Computed values

[r²SCAN+rVV10 with HSE06 band edges] MgO(100)/SrHfO₃(101) interface, coincidence cell 2: Ev(MgO) - Ev(SrHfO₃) = 0.169 eV, Ec(MgO) - Ec(SrHfO₃) = 1.12 eV
[r²SCAN+rVV10 with HSE06 band edges] Zn₂SnO₄(100) [spinel (110)]/As₂Se₃(010) interface, coincidence cell 2: Ev(Zn₂SnO₄) - Ev(As₂Se₃) = -1.83 eV, Ec(Zn₂SnO₄) - Ec(As₂Se₃) = -0.976 eV